Computed values

Within r2SCAN, TbAs (Fm-3m) (-0.5% uniaxial strain along [110]) (remark: doubtful: the cell isn't fully relaxed) is found to have a magnetic moment of 3.00 Bohr magnetons per atom.
CoNiCu (I4mm, #107) was studied in PBE, where its magnetic moment equals 0.75 Bohr magnetons per atom.
Within r2SCAN, CuMnP2O8 (P2_1/m, #11) is found to have a magnetic moment of 0.33 Bohr magnetons per atom.
Fe2PtPd2Ni3 (Pmm2, #25) (same cell size and shape as Fe2CoPd2Ni3) was studied in PBE, where its magnetic moment equals 1.13 Bohr magnetons per atom.